Computed values

[HSE06-D3(BJ) on r2SCAN+rVV10 geometries] one Kr atom on free-standing monolayer h-BN with a triangular 16-atom hole (ten B and six N) whose 12 rim atoms are replaced by O, physisorbed, upper face of a relaxed defect with inequivalent sides: calculated gap between the filled and empty levels at Γ (in a periodic sheet of 112 atoms) = 6.04 eV